single Mn atom adsorbed on the Au(111) surface at a biaxial tensile strain of 1.5%
functional: r2SCAN+rVV10
remark: this method missed its lab check on metal adatoms
atomic adsorption energy with respect to the isolated atom (negative means binding): -2.930 eV

Ir₁ on bare wurtzite ZnO(10-10)
functional: DFT-PBEsol
remark: the same calculation in r2SCAN+rVV10 missed its lab check on metal adatoms; the adatom is metastable, as it's lower once it enters or rearranges the surface
atomic adsorption energy with respect to the isolated atom (negative means binding): -3.808 eV

single Co adatom on the Cu_0.75Mn_0.25 top layer of Cu(111)
functional: RPBE
remark: the same calculation in r2SCAN+rVV10 missed its lab check on metal adatoms; the added element's arrangement is assumed
atomic adsorption energy with respect to the isolated atom (negative means binding): -2.577 eV

Ti adatom on Zr(0001)
functional: DFT-PBEsol
remark: the same calculation in r2SCAN+rVV10 missed its lab check on metal adatoms
atomic adsorption energy with respect to the isolated atom (negative means binding): -4.588 eV

single Na adatom on monolayer MoS2
functional: DFT-PBEsol
remark: the same calculation in r2SCAN+rVV10 missed its lab check on metal adatoms
atomic adsorption energy with respect to the isolated atom (negative means binding): -1.118 eV

single Co adatom on the Mo_0.75Sb_0.25 top layer of Mo(110)
functional: r2SCAN+rVV10
remark: this method missed its lab check on metal adatoms; the adatom is metastable, as it's lower once it enters or rearranges the surface; functionals disagree on its spin; the added element's arrangement is assumed
atomic adsorption energy with respect to the isolated atom (negative means binding): -3.520 eV

single W adatom on a pseudomorphic Ru monolayer on W(110)
functional: r2SCAN+rVV10
remark: this method missed its lab check on metal adatoms; a lower site may have been missed; the adatom is metastable, as it's lower once it enters or rearranges the surface; the slab's magnetism may be an artefact; the clean slab's structure differs between functionals; the added element's arrangement is assumed
atomic adsorption energy with respect to the isolated atom (negative means binding): -9.209 eV

lone Ga adatom on the bare (001) facet of tetragonal W2N (isotypic with β-Mo2N)
functional: rev-vdW-DF2
remark: the same calculation in r2SCAN+rVV10 missed its lab check on metal adatoms; the surface is metastable, as it has a lower form
atomic adsorption energy with respect to the isolated atom (negative means binding): -3.689 eV